DFT results

According to PBE, LuScGaAlO6 (Cm) has an average distance from the Sc site to its 4 nearest neighbors of 2.051 Å.
At the PBE level, ScGa3Al2N6 (Cm) shows an average distance from the Sc site to its 4 nearest neighbors of 2.067 Å.
At the r2SCAN level, Sc2Al3BN6 (Cm) shows an average distance from the Sc site to its 4 nearest neighbors of 2.077 Å.
At the PBEsol level, CuScO2 (P4/mmm) (remark: doubtful) shows an average distance from the Sc site to its 4 nearest neighbors of 2.370 Å.
According to PBEsol, ordered Sc0.25Ga0.25Al0.5N (Cm) has an average distance from the Sc site to its 4 nearest neighbors of 2.041 Å.
According to PBE, ordered Ga0.5Sc0.5N (Cm) has an average distance from the Sc site to its 4 nearest neighbors of 2.089 Å.
According to PBE, ScAl7N8 (Pm) has an average distance from the Sc site to its 4 nearest neighbors of 2.047 Å.
At the PBE level, ordered Sc0.5Al0.5N (C2/m) shows an average distance from the Sc site to its 4 nearest neighbors of 2.131 Å.